Simulation summary

When ordered LiBr0.5Cl0.5 (R-3m) (periodic 2/2 multilayer) is calculated with HSEsol, the calculated band-gap energy is 6.07 eV.
When Si6GeCSn4 (Pm) (1 + 1 superlattice) is calculated with WC (remark: doubtful: it includes the strain energy of another functional's geometry), the enthalpy of formation is 0.25 eV atom⁻¹.
When ordered TiTa0.5Nb0.5CuRu (Pmm2) (periodic 2/2 multilayer) is calculated with MACE-MPA-0 (machine-learned potential), the Hill shear modulus is 43.77 GPa, the aggregate Young's modulus Y (VRH) is 121.1 GPa, the Hill-averaged Poisson ratio is 0.384, the longitudinal sound velocity vl (polycrystalline) is 4.904 km/s, the S-wave velocity of the polycrystalline material is 2.131 km/s and the Debye temperature ΘD from the average sound velocity is 290.2 K.
We ran PET-OMAD-S (machine-learned potential) on ordered Hf0.5Zr0.5O2 (P-4m2) and found that its volume per atom is 11.0 Å³ per atom.
When ordered Nb3Al0.5Ga0.5 (Pm-3) (periodic 1/1 multilayer) is calculated with PET-MAD-S 1.6 (machine-learned potential), the enthalpy of formation is -0.24 eV atom⁻¹.
We ran SCAN on Ta3Sn (Pm-3n) (remark: doubtful) and found that its average DOS within approximately ±0.4 eV of the Fermi level is 0.866 states/eV per atom.
We ran r²SCAN on Ga4SbAs3 (P3m1) and found that its a is 4.080 Å, its cell length c is 13.47 Å, its mass density is 5.350 g cm⁻³, its average nearest-neighbor distance ⟨dNN⟩ is 2.480 Å and its mean bond length at the Ga site for 4-fold coordination is 2.509 Å.
When Ni2BC (Pbcm) (periodic 2/2 multilayer) is calculated with MACE-MPA-0 (machine-learned potential), the volume per atom is 8.2 Å³ per atom.
We ran GGA-PBEsol on Ti2TaVMo2 (Pmma) (2 + 2 superlattice) and found that its mass density is 8.996 g cm⁻³, its average nearest-neighbor distance ⟨dNN⟩ is 2.680 Å, its a is 5.031 Å, its b-axis lattice constant is 5.273 Å, its cell length c is 7.229 Å and its mean bond length at the Ta site for 16-fold coordination is 3.057 Å.
We ran GGA-PBEsol on ordered Cd0.5Mg0.25Zn0.25S0.5Se0.5 (P3m1) (periodic 3/3 multilayer) and found that its mass density is 4.548 g cm⁻³, its average nearest-neighbor distance ⟨dNN⟩ is 2.450 Å, its a is 4.106 Å, its cell length c is 40.25 Å, its mean bond length at the Zn site for 4-fold coordination is 2.447 Å and its mean bond length at the Mg site for 4-fold coordination is 2.512 Å.
We ran PBE+D3 on a 2D form of InSe (2L, θ = 180°, Se atop Se) and found that its EA is 4.59 eV.
We ran GGA-PBEsol on PdTiHfZrSi4 (Pm) (periodic 1/1 multilayer) and found that its mass density is 7.089 g cm⁻³, its average nearest-neighbor distance ⟨dNN⟩ is 2.521 Å, its a is 5.164 Å, its b-axis lattice constant is 3.761 Å, its cell length c is 6.483 Å and its lattice angle β of the conventional cell is 93.81 degrees.
When a 2D form of WTe2 (parallel-stacked bilayer with Te in the hollow position) is calculated with rev-vdW-DF2, the a is 3.536 Å, the average nearest-neighbor distance ⟨dNN⟩ is 2.735 Å, the separation of the outermost nuclei along the surface normal is 10.75 Å and the vertical separation of the two layer centers is 7.108 Å.
We ran GGA-PBEsol on CoNi2Fe2 (P4/n) (periodic 2/2 multilayer) and found that its volume per atom is 10.8 Å³ per atom.
When RuZrPb2O6 (R3m) is calculated with DFT-LDA, the average DOS within approximately ±0.4 eV of the Fermi level is 0.356 states/eV per atom, the electron spin polarization in an energy window around EF is -44.27 % and the highest spin moment of any atom is 1.311 μ_B.
When a 2D form of Cr2Se2Te (bilayer, one layer rotated by 180°, Te directly above Cr) is calculated with DFT-LDA, the net spin moment is 1.18 Bohr magnetons per atom.